Simulation summary

Calculations on a free-standing (110) film of 6 cation layers cut from rutile (P42/mnm) TiO2 (2×1 cell, bare, doped with 1 N for O and 1 F for O per 38 Å² cell, dopants in the second cation layer) with r2SCAN+rVV10 (remark: not checked against measurements) yield a shortest d(N–F) of 2.54 Å and a mean change of the bond vectors well away from the dopants of 0.00 Å.